{"formula": "ScTiIr2", "sg": "Cmmm, #65", "xc": "PBEsol", "lowest zone-centre optic mode frequency (negative when imaginary) [cm⁻¹]": 47.34, "λ": 0.573, "mean free path of electrons at 300 K [nm]": 7.626}